Calculated properties

- AlHMe2 adsorbed on hydroxylated monoclinic HfO2(-111), with 2.3 terminal OH and 2.3 bridging OH per nm², undissociated, 0.76 molecules/nm²: RPBE-D3//r2SCAN+rVV10 (remark: not checked against measurements; counts from the monomer, though the vapour can be largely dimers; a bond of the surface opens) adsorption energy, negative when adsorption is favourable -2.06 eV
- GaF₃ on hydroxylated α-Al₂O₃(0001) with 15.3 bridging OH per nm², undissociated, 0.73 molecules/nm²: HSE06-D3//r2SCAN+rVV10 (remark: not checked against measurements) adsorption energy, negative when adsorption is favourable -2.62 eV